Computed values

crystal; space group; system; theory; computed electronic band gap [eV]; measured
YbRu2Ge2; I4/mmm; (1 0 0) face, slab thickness = 4.2 Å; r²SCAN+SOC; 0.00; -
Sn3CSi12; Fmm2; -; HSE06; 0.72; -
Tb2Mo3Si4; P21/c; (010) surface, 6.8 Å film; PBEsol; 0.00; bulk Tb2Mo3Si4 (P21/c): band gap 0 eV (a metal, no gap)
Mg3Pd; P6_3/mmc; (11-20) face, slab thickness = 6.9 Å; HSE06; 0.00; -
BaAgBiSe3; P2_1/m; (0 1 0) face, slab thickness = 4.3 Å; HISS; 2.59; -
Ti4Co5Ag; P4/mmm; (1 1 0) face, slab thickness = 8.4 Å; r2SCAN; 0.00; -
ullmannite-type IrBiS; -; -; GW (G0W0 from r²SCAN); 1.46; -
Al2SSe2; Imm2; -; rMS-RPBEl; 2.72; -
CrFeSb4; P2/m; (1 1 0) face, slab thickness = 8.3 Å; HSE12s; 0.00; -
Ti3Ge; Cmcm; -; HSE12s; 0.00; -
La2Ni2Au; Cmmm; -; HSE06; 0.00; -
HfZrBiSb; P-3m1; (11-20) face, slab thickness = 10.3 Å; HSE12s; 0.00; -
La4Ru4SnGeSi2; I4mm; -; PBEsol; 0.00; -
Ta5Mn4Rh; P4/mmm; -; HSE06; 0.00; -
Sr2CaMg3; -; (110) film, about 9 Å thick (on the ordered crystal's own axes), with Na for the outermost Ca; HSE06; 0.00; -
Mg5Zn7Ge6O24; P1; -; HSE06; 4.56; -
HfZr2S3Te3; P1; two-dimensional structure, 2-layer; LDA; 0.00; -
YScCSe; R3m; (11-20) face, slab thickness = 5.4 Å; HSE06; 1.25; -
strontium hydride iodide; P4/nmm; two-dimensional structure, 2-layer; HSE06+D3; 4.76; -
Pt5Ni; P-62m; (10-10) face, slab thickness = 4.1 Å; HSE06; 0.00; -
Y2Zr2N3; C2/m; (0 0 1) face, slab thickness = 16.6 Å; HSE06; 0.00; -
Zr2Ni3CuGa2; P3m1; (11-20) face, slab thickness = 10.2 Å; HSE06; 0.00; -
In2AuCoSb2; -; (11-20) film, about 9 Å thick (on the ordered crystal's own axes), with Ga for the outermost In; HSE06; 0.00; -
MgHf2O5; Cmcm; (0 0 1) face, slab thickness = 10.4 Å; optB88-vdW; 3.81; -